First-principles data

gas-phase reaction SiH3CH3 → CH4 + SiH2 by rev-vdW-DF2//PBE0-D3(BJ) (remark: not checked against measurements) -> reaction enthalpy at 298 K 216.5 kJ/mol
bimolecular gas-phase exchange TaF5 + Al(CH3)2Cl → TaClF4 + Al(CH3)2F by r2SCAN-D4//ωB97X-D3(BJ) (remark: not checked against measurements) -> reaction enthalpy at 298 K 8.1 kJ/mol
gas-phase reaction AlH(CH3)Cl → AlHCl + CH3 by rev-vdW-DF2//PBE0-D3(BJ) (remark: not checked against measurements) -> reaction enthalpy at 298 K 328.3 kJ/mol
gas-phase reaction CO2 → CO + O by r2SCAN-D4//PBE0-D3(BJ) (remark: not checked against measurements) -> reaction enthalpy at 298 K 570.4 kJ/mol
gas-phase reaction CoCp(CO)2 + H2 → CoH(CO)2 + CpH by ωB97M(2)//PBE0-D3(BJ) (remark: not checked against measurements; far from the other functionals; a ground state's spin is unsure) -> reaction enthalpy at 298 K 407.8 kJ/mol
the gas-phase abstraction Ru(cymene)(tmm) + OH → Ru(cyclo[C(C(CH3)2)CHCHC(CH3)CHCH])(tmm) + H2O, cymene: p-cymene, tmm: trimethylenemethane by r2SCAN-D4//ωB97X-D3(BJ) (remark: the same calculation in ωB97M-V missed its lab check on transition metals' reaction enthalpies) -> reaction enthalpy at 298 K -140.2 kJ/mol
gas-phase oxygen atom transfer (OAT) reaction of MoO2F2 with CO forming MoOF2 and CO2 by PW6B95-D3(BJ)//ωB97X-D3(BJ) (remark: the same calculation in ωB97M-V missed its lab check on transition metals' reaction enthalpies) -> reaction enthalpy at 298 K 54.1 kJ/mol
the gas-phase reaction Hf(NMe2)3(NEt2) → Hf(NHEt)(NMe2)3 + C2H4 by CCSD(T)//PBE0-D3(BJ) (remark: not checked against measurements) -> reaction enthalpy at 298 K 79.4 kJ/mol
gas-phase reaction Al(CH3CH(CH2)CH3)2(CH3O) → Al(CH3CH(CH2)CH3)(CH3O) + CH3CH(CH2)CH3 by optB88-vdW//PBE0-D3(BJ) (remark: not checked against measurements) -> reaction enthalpy at 298 K 304.2 kJ/mol
bimolecular gas-phase exchange Al(CH3)3 + AlH3 → AlH(CH3)2 + AlH2(CH3) by ωB97M-V//ωB97X-D3(BJ) (remark: not checked against measurements) -> reaction enthalpy at 298 K -0.6 kJ/mol, Gibbs energy of reaction at 100 °C and 1 bar -10.7 kJ/mol, Gibbs energy of reaction at 200 °C and 1 bar -13.5 kJ/mol, Gibbs energy of reaction at 300 °C and 1 bar -16.2 kJ/mol, Gibbs energy of reaction at 400 °C and 1 bar -18.9 kJ/mol
gas-phase reaction Si3H8 → SiH3SiH2 + SiH3 by r2SCAN+rVV10//PBE0-D3(BJ) (remark: not checked against measurements) -> reaction enthalpy at 298 K 290.4 kJ/mol
gas-phase reaction GaMe3 + NH3 → GaMe2(NH2) + CH4 by ωB97M-V//PBE0-D3(BJ) (remark: not checked against measurements) -> reaction enthalpy at 298 K -63.7 kJ/mol, Gibbs energy of reaction at 298 K and 1 bar -61 kJ/mol, Gibbs energy of reaction at 500 K and 1 bar -60 kJ/mol, Gibbs energy of reaction at 700 K and 1 bar -60 kJ/mol